## GaIr3La2 (R-3m), recoil-free γ-ray resonance absorption by iridium-193
r2SCAN results
quadrupole splitting (Ir): 4.42 mm/s
field gradient Vzz (Ir): 26.8 ×10²¹ V/m²
field gradient's asymmetry (Ir): 0.66

## Ir2NbTaSr (I-4m2), recoil-free γ-ray resonance absorption by iridium-193
r2SCAN results
quadrupole splitting (Ir): -4.28 mm/s
field gradient Vzz (Ir): -27.7 ×10²¹ V/m²
field gradient's asymmetry (Ir): 0.04

## Sn3AuY2 (Fmmm), recoil-free γ-ray resonance absorption by gold-197
r2SCAN results
quadrupole splitting (Au): 1.02 mm/s
field gradient Vzz (Au): 8.45 ×10²¹ V/m²
field gradient's asymmetry (Au): 0.92

## Sn2Au6Sr3Si (P-3m1), recoil-free γ-ray resonance absorption by gold-197
r2SCAN results
quadrupole splitting (Au): -3.31 mm/s
field gradient Vzz (Au): -31.0 ×10²¹ V/m²
field gradient's asymmetry (Au): 0.20

## In2PtIr (P4/mmm), recoil-free γ-ray resonance absorption by iridium-193
r2SCAN results
quadrupole splitting (Ir): 1.81 mm/s
field gradient Vzz (Ir): 11.8 ×10²¹ V/m²
field gradient's asymmetry (Ir): 0.00

## Ir2RuSc3Ge3 (Amm2), recoil-free γ-ray resonance absorption by iridium-193
r2SCAN results
quadrupole splitting (Ir): 2.59 mm/s
field gradient Vzz (Ir): 16.4 ×10²¹ V/m²
field gradient's asymmetry (Ir): 0.38

## Al2ZnAuCa (Imm2), recoil-free γ-ray resonance absorption by gold-197
r2SCAN results
quadrupole splitting (Au): -1.17 mm/s
field gradient Vzz (Au): -10.5 ×10²¹ V/m²
field gradient's asymmetry (Au): 0.57

## Sn4Pt2Ir (R-3m), recoil-free γ-ray resonance absorption by iridium-193
r2SCAN results
quadrupole splitting (Ir): -3.22 mm/s
field gradient Vzz (Ir): -20.9 ×10²¹ V/m²
field gradient's asymmetry (Ir): 0.00

## Al7Au3Yb (R-3c), recoil-free γ-ray resonance absorption by gold-197
r2SCAN results
quadrupole splitting (Au): -0.97 mm/s
field gradient Vzz (Au): -9.03 ×10²¹ V/m²

## AuRhSr2 (P2_1/m), recoil-free γ-ray resonance absorption by gold-197
r2SCAN results
quadrupole splitting (Au): 2.61 mm/s
field gradient Vzz (Au): 22.5 ×10²¹ V/m²
field gradient's asymmetry (Au): 0.77

## PtIrRhNb (Pmmm), recoil-free γ-ray resonance absorption by iridium-193
r2SCAN results
quadrupole splitting (Ir): -0.64 mm/s
field gradient Vzz (Ir): -3.90 ×10²¹ V/m²
field gradient's asymmetry (Ir): 0.64

## Al2IrZr6 (P-62m), recoil-free γ-ray resonance absorption by iridium-193
r2SCAN results
quadrupole splitting (Ir): 7.31 mm/s
field gradient Vzz (Ir): 47.4 ×10²¹ V/m²
field gradient's asymmetry (Ir): 0.00

## TlAuCs (P2_1/c), recoil-free γ-ray resonance absorption by gold-197
r2SCAN results
quadrupole splitting (Au): -2.04 mm/s
field gradient Vzz (Au): -17.2 ×10²¹ V/m²
field gradient's asymmetry (Au): 0.86

## AuMgLiS2 (Pccm), recoil-free γ-ray resonance absorption by gold-197
r2SCAN results
quadrupole splitting (Au): -6.55 mm/s
field gradient Vzz (Au): -60.7 ×10²¹ V/m²
field gradient's asymmetry (Au): 0.33

## In2Au2Ba (C2/m), recoil-free γ-ray resonance absorption by gold-197
r2SCAN results
quadrupole splitting (Au): 2.38 mm/s
field gradient Vzz (Au): 20.7 ×10²¹ V/m²
field gradient's asymmetry (Au): 0.74

## AuY4Se2S (P2/m), recoil-free γ-ray resonance absorption by gold-197
r2SCAN results
quadrupole splitting (Au): 3.14 mm/s
field gradient Vzz (Au): 27.2 ×10²¹ V/m²
field gradient's asymmetry (Au): 0.75